LAK ΔSCF on r2SCAN geometries predicts that an O atom (bonded to 1 B at 1.35 Å, 1 Zr at 1.97 Å and 1 Ti at 2.13 Å; bonded to the added B; 1.7 Å into the monoclinic ZrO2(010) from the electrode's outer plane) at interstitial B (1.2 Å outside the electrode's outer plane) in a stack of monoclinic ZrO2(010) sandwiched between TiN(001) electrodes with an excess of 5.5 O atoms/nm² (remark: atoms' shifts narrowly missed their lab check; one small model of the interface; includes a wider rearrangement of the stack) has a defect-induced shift in the O 1s binding energy of the same atom of 1.89 eV.

r2SCAN+rVV10//rev-vdW-DF2 predicts that the CH3CH2OH* → CH2CH2OH* + H* step on the (0001) facet of Ru precovered with 0.6 p-cymene per nm² (1.59 nm² cell, cymene: p-cymene) (remark: not checked against measurements) has a reaction energy at infinite separation of the adsorbed species of -0.20 eV.

LAK on r2SCAN geometries gives an In atom (bonded to 6 O; 3.94 Å from the defect) at interstitial H (charge +1; as a hydroxyl; nearest metals In at 2.7 Å, In at 2.7 Å, In at 2.7 Å, In at 3.2 Å and In at 3.8 Å) in In2O3 in the amorphous state (remark: such values missed their lab check, which had only other elements; a learned potential made the glass; the structure isn't a minimum in HSE06) a C_Q(¹¹⁵In) of 184 MHz.

r2SCAN gives an In atom (bonded to 5 O at 2.13 to 2.16 Å) in amorphous mixed oxide of indium, gallium and zinc in the atomic proportions 2:1:2 (defect-free, melt-quenched sample 6) (remark: such values missed their lab check, which had only other elements; a learned potential made the glass) a C_Q(¹¹⁵In) of -183 MHz and an EFG tensor asymmetry of 0.40.

TASK gives interstitial Ga near the interface of amorphous SiO2 on amorphous InGaZnO4 (model 2) (0.9 Å into the amorphous InGaZnO4 from interface 2, bonded to 5 O at charge +3, bonded to 3 O + 1 Si at charge +1) (remark: one site in one model; includes a wider rearrangement of the stack; not converged with the cell's size; an unsure charge correction; its depth differs with its charge; the same calculation in HSE06 missed its lab check) an effective Hubbard correlation energy U of the defect at charge +2 of -4.74 eV.

HSE06 ΔSCF on r2SCAN geometries gives a complex of an Al-on-La substitution and a Hf-on-La substitution (Al(La)–Hf(La)) in A-La2O3 (charge +1, atom: O with 1 Al at 1.80 Å, 1 Hf at 2.12 Å and 2 La at 2.48 to 2.49 Å, 1.8 Å from the defect) (remark: such values missed their lab check) a ΔEB(O 1s) relative to the same site in the perfect lattice of 0.95 eV and an O 1s XPS chemical shift vs. the mean of all oxygen sites in the defect-free crystal of 1.08 eV.

LDA gives polar orthorhombic (Pca21) HfO2 with Ce on 12.5% of the cation sites ((001) film at -2% biaxial strain, one quasi-random Hf28Ce4O64 cell, lowest unconstrained path found for polarization reversal in 32 formula units) (remark: not checked against measurements) a ferroelectric switching barrier of 45.3 meV per formula unit.

HSE06 (partly with r2SCAN force constants) + T-matrix and Boltzmann transport gives the Cr interstitial (Cr(i)) in zinc-blende GaAs in F-43m (q = +1, S = 5/2, without phonon–carrier scattering, n_def = 1×10²⁰ cm⁻³) (remark: the same calculation in r2SCAN missed its lab check on dopants that give free carriers; the defect's scattering is probably a little low; leaves out scattering by the defect's spin or reorientation) a decrease in the lattice contribution to the thermal conductivity at 300 K of 38 % and an increase in inverse thermal conductivity at 300 K of 13 m K/kW.